Calculated properties

With HSE06, we obtain for Ca5Au4In (space group P4/mmm) a calculated Eg of 0.00 eV. With r2SCANh, we obtain for BaCF (space group C2/m, #12) (sheared by +3% between the [100] and [010] axes) a calculated Eg of 4.34 eV. With HISS, we obtain for Ni3Ga (space group I4/mmm) a calculated Eg of 0.00 eV. As measured, Ni3Ga (Cu3Au type, Pm-3m) has a band gap of 0 eV (a metal, no gap). With DD-r2SCANH, we obtain for C6H4ClNO2 (space group P1, #1) (at a pressure of 4 GPa) a calculated Eg of 4.99 eV. Calculations on TeAsBr (space group C2/m, #12) with B1WC yield a calculated Eg of 0.93 eV. With SG4, we obtain for Mo15Ru (space group Pm-3m) (on the lattice of Ta15Ru) a calculated Eg of 0.00 eV. With PBEsol+U+SOC, we obtain for MnCdSSe (space group Pmm2, #25) (collinear AFM, moments changing sign from one (010) plane to the next) a calculated Eg of 1.11 eV. Calculations on Na2H4ScO4Cl (space group P4/nmm, #129) (at the lattice parameters of Na2H4AlO4Cl) with DD-r2SCANH yield a calculated Eg of 8.71 eV. Calculations on Al4Cu5Ru (space group P3m1, #156) with HISS yield a calculated Eg of 0.00 eV. With evGW@r2SCAN, we obtain for Ga3Cd3Si2SbO14 (space group P321, #150) a calculated Eg of 4.77 eV. With PBEsol, we obtain for Ni8MoV (space group P4/m, #83) (under uniaxial strain of -1.6% in the [100] direction) a calculated Eg of 0.00 eV. Calculations on GaAuSTe (space group P3m1, #156) (at the lattice parameters of InGaSTe) with r2SCAN+D3(BJ) yield a calculated Eg of 0.00 eV.